DFT results

| Compound | System | Theory | Remark | Barrier to pass through the sheet from its physisorption well on the way in from above [eV] |
|---|---|---|---|---|
| one CH4 molecule on free-standing monolayer h-BN with a pyrene-shaped 16-atom pore (four fused rings) whose 10 edge atoms are each terminated by one H | relaxed defect has inequivalent sides, one taken as the top | rev-vdW-DF2 on r2SCAN+rVV10 geometries | r2SCAN+rVV10 missed its lab check on the few such cases measured; the top lies outside the opening, and another way may avoid it; partly strain, at r2SCAN+rVV10's lattice constant | 0.045 |